Calculated properties

PtSnZrS6 (P3m1, no. 156), -0.5% biaxial strain in the (0001) plane | rev-vdW-DF2 | directionally averaged hole effective mass (harmonic mean): 1.192 m0 | E(ε) − E(0): 0.647 meV atom⁻¹ | average in-plane stress (tensile positive): -0.868 GPa
niobium(V) iodide (P-1, no. 2), at 2 GPa | r2SCAN+D3(BJ) | directionally averaged hole effective mass (harmonic mean): 0.536 m0